Computed values

hafnium tin oxide (HfSnO4) in Pnc2 was studied in PBEsol, where its relative permittivity εr (electronic contribution, averaged over directions) equals 4.716 and its static refractive index n(0) averaged over directions equals 2.172. Within PBEsol, Cu2Al2S3Te in C2 (remark: doubtful) is found to have a relative permittivity εr (electronic contribution, averaged over directions) of 7.933 and a static refractive index n(0) averaged over directions of 2.817. magnesium zinc oxide (MgZn7O8) in P3m1 (biaxially strained by -3% in the (0001) plane) was studied in r²SCAN+D3(BJ), where its relative permittivity εr (electronic contribution, averaged over directions) equals 4.067 and its static refractive index n(0) averaged over directions equals 2.017. Cs3La3Te2S4 in P1 was studied in r²SCAN+D3(BJ)-ATM, where its relative permittivity εr (electronic contribution, averaged over directions) equals 4.717 and its static refractive index n(0) averaged over directions equals 2.172. CdZn4Se4Te in Cm was studied in r²SCAN+D3(BJ)-ATM, where its relative permittivity εr (electronic contribution, averaged over directions) equals 6.787 and its static refractive index n(0) averaged over directions equals 2.605. ZnGa2Se2Te2 in P1 was studied in r2SCAN, where its relative permittivity εr (electronic contribution, averaged over directions) equals 7.929 and its static refractive index n(0) averaged over directions equals 2.816. Ca2In2I3Cl3 in Cm was studied in r2SCAN, where its relative permittivity εr (electronic contribution, averaged over directions) equals 4.053 and its static refractive index n(0) averaged over directions equals 2.013. Within PBEsol, CdGa2Se3Te in P1 (remark: doubtful) is found to have a relative permittivity εr (electronic contribution, averaged over directions) of 8.517 and a static refractive index n(0) averaged over directions of 2.918. Ca6Bi3IBr2 in C2/m was studied in PBEsol (remark: doubtful), where its relative permittivity εr (electronic contribution, averaged over directions) equals 7.985 and its static refractive index n(0) averaged over directions equals 2.826. BaCa2SiO5 in P-42m was studied in r²SCAN+D4, where its relative permittivity εr (electronic contribution, averaged over directions) equals 3.233, its static refractive index n(0) averaged over directions equals 1.798 and its optical anisotropy Δn (ne − no) equals 0.004. Ti2N2O in Fmmm was studied in r2SCAN (remark: doubtful: two programs disagree under PBEsol), where its relative permittivity εr (electronic contribution, averaged over directions) equals 7.977 and its static refractive index n(0) averaged over directions equals 2.824. Within PBEsol, strontium gold phosphide (Sr2AuP) in Fm-3m (remark: doubtful: two programs disagree under PBEsol) is found to have a relative permittivity εr (electronic contribution, averaged over directions) of 23.35 and a static refractive index n(0) averaged over directions of 4.832. magnesium zinc indium oxide (MgZn2In2O6) in R3m was studied in r²SCAN+D3(BJ), where its relative permittivity εr (electronic contribution, averaged over directions) equals 4.072 and its static refractive index n(0) averaged over directions equals 2.018. Ca4SeSF4 in C2/m was studied in r²SCAN+D3(BJ)-ATM, where its relative permittivity εr (electronic contribution, averaged over directions) equals 3.288 and its static refractive index n(0) averaged over directions equals 1.813. Within PBEsol, strontium palladium bromide (SrPdBr6) in R-3 (remark: doubtful) is found to have a relative permittivity εr (electronic contribution, averaged over directions) of 7.310 and a static refractive index n(0) averaged over directions of 2.704. Within r2SCAN, GaAl3P2Sb2 in P-4m2 (under uniaxial strain of +1% in the [001] direction) (remark: doubtful) is found to have a relative permittivity εr (electronic contribution, averaged over directions) of 9.717 and a static refractive index n(0) averaged over directions of 3.117. barium strontium cadmium bromide (BaSrCdBr6) in Imm2 was studied in GAM, where its relative permittivity εr (electronic contribution, averaged over directions) equals 3.762 and its static refractive index n(0) averaged over directions equals 1.940. potassium sodium vanadium selenide (KNa2VSe4) in I-42m was studied in r2SCAN (remark: doubtful), where its relative permittivity εr (electronic contribution, averaged over directions) equals 4.801 and its static refractive index n(0) averaged over directions equals 2.191. Within r2SCAN, Cd4MgS4Se in R3m (biaxially strained by +1.6% in the (11-20) plane) (remark: doubtful) is found to have a relative permittivity εr (electronic contribution, averaged over directions) of 5.307 and a static refractive index n(0) averaged over directions of 2.304. Within r2SCAN, Cu3TaS3Te in R3m is found to have a relative permittivity εr (electronic contribution, averaged over directions) of 6.527 and a static refractive index n(0) averaged over directions of 2.555. bismuth oxide (Bi4O7) in P-1 was studied in r²SCAN+D3(BJ), where its relative permittivity εr (electronic contribution, averaged over directions) equals 6.094 and its static refractive index n(0) averaged over directions equals 2.469. Within PBEsol, radium calcium bromide (RaCaBr4) in C2/m is found to have a relative permittivity εr (electronic contribution, averaged over directions) of 3.541 and a static refractive index n(0) averaged over directions of 1.882. CsRbTlInTe2 in Pm was studied in r2SCAN, where its relative permittivity εr (electronic contribution, averaged over directions) equals 6.326 and its static refractive index n(0) averaged over directions equals 2.515. Within r²SCAN+D4, monoclinic Ga2S3 in Cc (+2.4% biaxial strain in the (001) plane, other dimensions held) is found to have a relative permittivity εr (electronic contribution, averaged over directions) of 5.307 and a static refractive index n(0) averaged over directions of 2.304. When unstrained Ga2S3 (γ, F-43m) is measured, the electronic permittivity is 5.8 (298 K, infrared reflectivity).